DFT results

r2SCAN predicts that Mg3P2 (Ia-3) has a dominant Raman mode frequency of 203 cm^-1, an area percentage of the strongest Raman peak of 53, a scattering efficiency of the strongest Raman-active phonon of 280 ×10⁻⁹ per cm per sr, a Raman scattering efficiency integrated over the whole spectrum of 520 ×10⁻⁹ per cm per sr and a Tr(ε_∞)/3 of 6.41. HSE06 predicts that NaLiB2N2H10 (P-1) has an ε_∞ of 2.33, an index of refraction (n) of 1.53, a linear birefringence of 0.026, a reflectance in the transparent region below the gap of 0.043 and an electronic polarizability of 10.2 Å³ per formula unit. r2SCAN+U gives Ba2FeScO6 (Fm-3m, No. 225) (at 300 kelvin) an upper cut-off frequency enclosing 50% of the integrated spectral thermal conductivity κ(ω) of 73 cm^-1 and an upper cut-off frequency enclosing 90% of the integrated spectral thermal conductivity κ(ω) of 254 cm^-1. r2SCAN with spin–orbit coupling predicts that holes in Ba8Bi4O17 (P1, No. 1) (remark: The undoped crystal's own electrons and holes change the coefficient by 10 μV/K or more up to 10¹⁸ per cm³ at 900 K, and the second set's often at heavier doping and lower temperature too. Those values hang on the gap, and on giving electrons and holes the same relaxation time. r2SCAN usually makes a gap too narrow. HSE06 gives these bands a gap of 1.60 eV) has a thermoelectric power (TEP) at 600 K with doping of 1e+18 per cubic centimetre of 554 μV/K, a thermoelectric power (TEP) at 600 K with doping of 1e+19 per cubic centimetre of 355 μV/K, a thermoelectric power (TEP) at 600 K with doping of 1e+20 per cubic centimetre of 158 μV/K and a thermoelectric power (TEP) at 600 K with doping of 1e+21 per cubic centimetre of 8 μV/K. r2SCAN with spin–orbit coupling predicts that Au3AsS3 (R3c, No. 161) has a σ/τ (undoped, 900 K) of 0.00023 ×10¹⁸ per Ω m s. r2SCAN predicts that DyVO4 (I41/amd) (at 600 K) has a κ_L along a of 3.8 W/m-K, a b-direction phonon thermal conductivity k_ph of 3.8 W/m-K and a κ_L,c of 4.9 W/m-K. r2SCAN predicts that CmCl3 (P63/m, No. 176) (at 600 kelvin) has a lattice thermal conductivity along the a axis within a single 100 nm grain of 0.77 W/m-K, a lattice thermal conductivity along the b axis within a single 100 nm grain of 0.77 W/m-K and a c-axis lattice thermal conductivity of a single 100 nm grain of 1.2 W/m-K. r2SCAN predicts that K2UGeO6 (P42/m, No. 84) has a mean atomic volume of 16.2 A^3/atom. r2SCAN predicts that LiNd2IrO6 (P21/c, No. 14) (remark: 4f levels left out) has an energy above hull (E_hull) of 0.0 meV atom⁻¹, a density of 8.05 g cm⁻³, a net magnetisation without the 4f contribution of 0.00 μB per formula unit and a formation energy with SOC of -2.536 eV per atom. r2SCAN and PBEsol+U gives Pr2Fe2O3Se2 (I4/mmm, No. 139) a frequency ω of the strongest infrared-active mode of 349 cm^-1, an IR intensity of the most intense mode of 2729 km/mol, a total integrated IR intensity of 7296 km/mol and a highest LO frequency of the IR-active modes of 543 cm^-1. r2SCAN gives Cu2ZnSiTe3S (Cm, No. 8) (at 300 kelvin) a phonon frequency below which 50% of the heat is carried for a grain size of 100 nm of 46 cm^-1 and a phonon frequency below which 90% of the heat is carried for a grain size of 100 nm of 85 cm^-1. HSE06 gives K5ThF9 (Cmc21, No. 36) an ε_∞ of 2.00, an index of refraction (n) of 1.42, a linear birefringence of 0.013, a reflectance in the transparent region below the gap of 0.030 and an electronic polarizability of 15.8 Å³ per formula unit. As measured, K5ThF9 (phase not stated) has a refractive index of 1.397 (at 589 nm, least principal value). r2SCAN gives Na2ZnGe2S6 (Cc, No. 9) a vibrational Helmholtz free energy at 50 K of 38 meV atom⁻¹, a vibrational Helmholtz free energy at 100 K of 34 meV atom⁻¹, a vibrational Helmholtz free energy at 200 K of 16 meV atom⁻¹, a vibrational Helmholtz free energy at 298 K of -12 meV atom⁻¹, a vibrational Helmholtz free energy at 600 K of -138 meV atom⁻¹ and a vibrational Helmholtz free energy at 1000 K of -365 meV atom⁻¹. r2SCAN+rVV10 gives KCoUSe3 (Cmcm, No. 63) (at 300 kelvin) a median heat-carrier speed in the least thermally conductive direction of 1.1 km/s and a median lifetime of phonons carrying heat along the worst-conducting direction of 23 ps. HSE06 with spin–orbit coupling predicts that electrons in ordered In1.5Al0.5F3 (Fmmm, No. 69) has a thermoelectric power (TEP) at 900 K with doping of 1e+18 per cubic centimetre of -688 μV/K, a thermoelectric power (TEP) at 900 K with doping of 1e+19 per cubic centimetre of -489 μV/K, a thermoelectric power (TEP) at 900 K with doping of 1e+20 per cubic centimetre of -292 μV/K and a thermoelectric power (TEP) at 900 K with doping of 1e+21 per cubic centimetre of -108 μV/K. r2SCAN+rVV10 predicts that Sn3SeS3 (P21/m, No. 11) (remark: without LO-TO splitting) has a highest optical phonon frequency at Γ of 312 cm^-1.